1. TaNi3GeSi3 in Pm, (001) plane strained biaxially by +1.5%, remaining dimensions unchanged: revTPSS density of states within about 0.2 eV of the Fermi level 0.423 states/eV per atom, energy relative to the unstrained cell 5.161 meV/atom, mean in-plane stress, positive in tension 5.359 GPa
2. La2PdCoSi4 in Amm2, at 8 GPa: PBEsol density of states within about 0.2 eV of the Fermi level 0.353 states/eV per atom
3. C54 TiSi2 in Fddd: PBE density of states within about 0.2 eV of the Fermi level 0.377 states/eV per atom
4. Ti2ZrWSi4 in Pm: PBE density of states within about 0.2 eV of the Fermi level 0.542 states/eV per atom
5. WMoS6 in P4mm: rSCAN density of states within about 0.2 eV of the Fermi level 0.228 states/eV per atom
6. AuInSn2 in P-3m1: PBE density of states within about 0.2 eV of the Fermi level 0.375 states/eV per atom, mean Fermi velocity 9.054 10⁵ m/s, shear modulus (Hill average) 11.47 GPa, Young's modulus (Hill average) 31.36 GPa, elastic constant C11 63.95 GPa, elastic constant C12 36.90 GPa
7. TaSnSe4 in P-3m1: r2SCAN+rVV10 density of states within about 0.2 eV of the Fermi level 0.330 states/eV per atom
8. Ti2AgCu in P4mm: PBE density of states within about 0.2 eV of the Fermi level 0.583 states/eV per atom, mean Fermi velocity 3.724 10⁵ m/s
9. RuFeNiAl in F-43m, +0.8% uniaxial strain along [111]: PBE density of states within about 0.2 eV of the Fermi level 0.806 states/eV per atom, mean Fermi velocity 2.367 10⁵ m/s, spin polarisation near the Fermi level -63.85 %, largest spin moment on one atom 2.926 μB, energy relative to the unstrained cell 0.683 meV/atom, uniaxial stress, positive in tension 2.296 GPa
10. Sc6CoTe2 in P-62m, -1.5% uniaxial strain parallel to [0001]: LDA density of states within about 0.2 eV of the Fermi level 1.256 states/eV per atom
11. HfTiIr2Si4 in Pm, -2% uniaxial strain along [010]: SCAN density of states within about 0.2 eV of the Fermi level 0.499 states/eV per atom
12. platinum dibismuthide in P31m, under biaxial strain of -4.5% in the (0001) plane: PBEsol (remark: doubtful) density of states within about 0.2 eV of the Fermi level 0.324 states/eV per atom, energy relative to the unstrained cell 39.59 meV/atom
13. TaCr3Si4 in R3, +3% uniaxial strain parallel to [0001]: PBE density of states within about 0.2 eV of the Fermi level 0.902 states/eV per atom
14. MnFePtPd in P4mm: PBE (remark: not the ground state) density of states within about 0.2 eV of the Fermi level 1.678 states/eV per atom, mean Fermi velocity 2.022 10⁵ m/s, spin polarisation near the Fermi level -11.29 %, largest spin moment on one atom 3.680 μB
15. TiVC2 in R-3m, (11-20) plane strained biaxially by +2%, remaining dimensions unchanged: vdW-DF density of states within about 0.2 eV of the Fermi level 0.456 states/eV per atom, mean Fermi velocity 3.788 10⁵ m/s
16. Mn2CoFe in P4/mmm: r2SCAN (remark: doubtful) density of states within about 0.2 eV of the Fermi level 0.428 states/eV per atom, mean Fermi velocity 3.235 10⁵ m/s, spin polarisation near the Fermi level 69.76 %, largest spin moment on one atom 3.296 μB